{"formula": "theta-Al2O3", "case": "Ga incorporated on the Al sublattice complexed with H in an interstitial position, charge +1, C1 symmetry, local vibrational mode: the highest of 3, mainly a stretch of O-H", "xc": "DFT-r2SCAN", "remark": "rough, as the stretch pulls hard on its neighbours", "harmonic frequency shift on replacing the defect's hydrogen with deuterium [cm⁻¹]": -444.1, "harmonic H/D frequency ratio with the defect's H replaced by D": 1.334, "harmonic wavenumber shift Δν for ¹⁸O-for-¹⁶O substitution at one oxygen atom 1.09 Å from the defect's hydrogen [cm⁻¹]": -7.4}
{"formula": "cubic Y2O3", "sg": "Ia-3", "case": "Al on Y's site next to Ge on Y's site, charge -1, C1 symmetry, local vibrational mode: the highest of 3 found about its light atoms, mainly a stretch of O-Al", "xc": "DFT-r2SCAN", "remark": "its lab check passed, but had no case like this", "harmonic wavenumber shift Δν for ¹⁸O-for-¹⁶O substitution at one oxygen atom 1.80 Å from the defect's aluminum [cm⁻¹]": -14.3}
{"formula": "4H-SiC", "sg": "P63mc", "case": "Ti on Si's site next to interstitial O, 4H polytype, charge +1, Cs symmetry, local vibrational mode: the highest of 2, mainly a stretch of C-O", "xc": "DFT-r2SCAN", "isotopic shift in harmonic frequency when the defect's ¹⁶O is replaced by ¹⁸O [cm⁻¹]": -29.2, "change in harmonic vibrational frequency when carbon-13 replaces one carbon-12 atom 1.37 Å from the defect's oxygen [cm⁻¹]": -24.7}
{"formula": "hexagonal La2O3", "sg": "P-3m1", "case": "Hf on La's site next to interstitial H, charge +2, C1 symmetry, local vibrational mode: the 2nd highest of 3 found about its light atoms, a bend or wag of H across its bond to O", "xc": "DFT-r2SCAN", "harmonic frequency shift on replacing the defect's hydrogen with deuterium [cm⁻¹]": -305.1, "harmonic H/D frequency ratio with the defect's H replaced by D": 1.391}